DFT results

rubidium barium fluoride Rb4BaF5 (I4/m) by r2SCAN meta-GGA → shear modulus 6 GPa, Young's modulus 16 GPa
Cu2ZnSiTeS3 (Pmn21) by r2SCAN meta-GGA → shear modulus 35 GPa, Young's modulus 90 GPa
Zr4RuPd intermetallic (P4/mcc) by r2SCAN meta-GGA → shear modulus 15 GPa, Young's modulus 44 GPa
Sc3PtAl3Si2 (P-62m) by r2SCAN meta-GGA → shear modulus 80 GPa, Young's modulus 197 GPa
SnSb2Te3 (P-3m1) by r2SCAN+rVV10 → shear modulus 8 GPa, Young's modulus 24 GPa
CuHg2BS4 (I-42m) by r2SCAN+rVV10 → shear modulus 18 GPa, Young's modulus 50 GPa
YPt2Sn intermetallic (P63/mmc) by r2SCAN meta-GGA → shear modulus 55 GPa, Young's modulus 145 GPa
Gd6FeBi2 (P-62m) by r2SCAN meta-GGA → shear modulus 30 GPa, Young's modulus 76 GPa
GdMgSn (I4/mmm) by r2SCAN meta-GGA → shear modulus 40 GPa, Young's modulus 98 GPa
Na2Se2O7 (P-1) by r2SCAN meta-GGA → shear modulus 16 GPa, Young's modulus 40 GPa
Tl2Sb3Te6 (C2/m) by r2SCAN+rVV10 → shear modulus 12 GPa, Young's modulus 31 GPa
LaIrSn intermetallic (P-62m) by r2SCAN meta-GGA → shear modulus 40 GPa
polonium dioxide (Fm-3m) by r2SCAN meta-GGA → shear modulus 83 GPa, Young's modulus 217 GPa
Ca2AgGa3 intermetallic (Cm) by r2SCAN meta-GGA → shear modulus 35 GPa, Young's modulus 88 GPa
Ge2Te (Cmcm) by r2SCAN+D4 → shear modulus 20 GPa, Young's modulus 50 GPa
magnesium tin oxide Mg2Sn3O8 (P63mc) by r2SCAN meta-GGA → shear modulus 63 GPa, Young's modulus 163 GPa
Pd4Au3Ga intermetallic (I4/mmm) by r2SCAN+rVV10 → shear modulus 44 GPa, Young's modulus 122 GPa
LuPdSn (P-62m) by DFT (PBEsol) → shear modulus 36 GPa, Young's modulus 98 GPa
scandium platinum germanide Sc5Pt4Ge6 (Immm) by r2SCAN meta-GGA → shear modulus 63 GPa, Young's modulus 164 GPa
silver cadmium aluminum sulfide AgCd2AlS4 (Pmn21) by r2SCAN+rVV10 → shear modulus 18 GPa, Young's modulus 48 GPa
Ti2Si2O7 (C2/m) by r2SCAN meta-GGA → shear modulus 75 GPa, Young's modulus 197 GPa
Y3Au7Si4 (Immm) by r2SCAN meta-GGA → shear modulus 52 GPa, Young's modulus 137 GPa
Sc4O5 (I4/m) by r2SCAN meta-GGA → shear modulus 104 GPa, Young's modulus 259 GPa
Y2AuGe (Amm2) by r2SCAN meta-GGA → shear modulus 49 GPa, Young's modulus 125 GPa